First-principles data

According to RPBE//rev-vdW-DF2, the reaction CHCHCHC* + O* → CCHCHC* + OH* on Ir(111) has a reaction barrier referenced to the separately adsorbed reactants of 1.48 eV.
At the r2SCAN+rVV10//rev-vdW-DF2 level, SiH4* + F* → SiH3* + HF* on Mo(110) predosed to 7.1 F per nm² (surface cell area 1.12 nm²) (remark: the same calculation in rev-vdW-DF2 missed its lab check on clean surfaces' barriers; the layer rearranges into a higher form than its reference, and a lower one may exist; an adsorbed state may be short-lived; it may split as it lands; only an estimate, as no saddle converged) shows a reaction barrier referenced to the separately adsorbed reactants of 1.64 eV.
According to r2SCAN+rVV10//rev-vdW-DF2, the reaction acac* + NH3* → Hacac* + NH2* on Ru(10-11) (Hacac: acetylacetone (enol), acac: acetylacetonate) (remark: the same calculation in rev-vdW-DF2 missed its lab check) has a reaction barrier referenced to the separately adsorbed reactants of 1.29 eV.
According to r2SCAN+rVV10//rev-vdW-DF2, the surface reaction Rh(C2H5)(PF3)2(ads) + H(ads) → Rh(PF3)2(ads) + C2H6(ads) on Rh(111) (remark: the same calculation in rev-vdW-DF2 missed its lab check; the slab's lower magnetic state isn't used) has a reaction barrier referenced to the separately adsorbed reactants of 0.84 eV.